{"compound": "Ag2MgSnS4", "space_group": "I-4", "system": "Mg on Sn's site", "method": "hybrid DFT (HSE06)", "(+1/0) CTL above the VBM [eV]": 0.31, "(+1/0) CTL below the CBM [eV]": 1.62, "(0/-1) CTL above the VBM [eV]": 0.47, "(0/-1) CTL below the CBM [eV]": 1.46, "(-1/-2) CTL above the VBM [eV]": 0.88, "(-1/-2) CTL below the CBM [eV]": 1.05}
{"compound": "orthorhombic PdCaP2O7", "space_group": "Imma, no. 74", "system": "Pd_Ca", "method": "r2SCAN with HSE06 band edges", "remark": "further charges may be stable", "number of singly occupied orbitals in the 0 charge state": 2, "number of singly occupied orbitals in the -1 charge state": 1}
{"compound": "orthorhombic cupric chromate (CuCrO4)", "space_group": "Imma, no. 74", "method": "r2SCAN+rVV10", "dNN(Cr–O) [Å]": 1.59, "dNN(Cu–O) [Å]": 1.95}
{"compound": "zinc-blende boron monoarsenide", "system": "Be_B-V_B complex", "method": "hybrid DFT (HSE06)", "spin magnetic moment in the -1 charge state [μ_B]": 1, "spin magnetic moment in the -2 charge state [μ_B]": 0, "spin magnetic moment in the -3 charge state [μ_B]": 1}
{"compound": "monoclinic ordered Mg0.75Zn0.25O(10-1)", "space_group": "Cm, no. 8", "system": "outermost layer Mg2O2, subsurface MgZnO2, from the bulk band edges", "method": "DFT (r2SCAN)", "ionization potential [eV]": 5.6}
{"compound": "monoclinic Nb4AuP2S20(110)", "space_group": "C2/c, no. 15", "system": "outermost layer S, subsurface 3 S, Au2P (out of Au2P2), S (out of 3 S) and S", "method": "r2SCAN+rVV10", "work function φ [eV]": 5.6}
{"compound": "orthorhombic VMgCuO4", "space_group": "Cmcm, no. 63", "system": "Zn_Cu", "method": "r2SCAN with HSE06 band edges", "remark": "further charges may be stable", "(+1/0) CTL above the VBM [eV]": 1.63, "(+1/0) CTL below the CBM [eV]": 1.01}
{"compound": "rhombohedral MnSiTe3", "space_group": "R-3, no. 148", "method": "r2SCAN+rVV10", "net moment μ_net of the free-standing layer [μB per formula unit]": 4, "out-of-plane distance between a layer's outermost nuclei [Å]": 3.58, "strain ε of the layer when freed from the bulk [%]": -0.4, "stacking period per layer in the parent crystal [Å]": 6.90, "minimum interatomic separation between neighbouring layers [Å]": 4.02}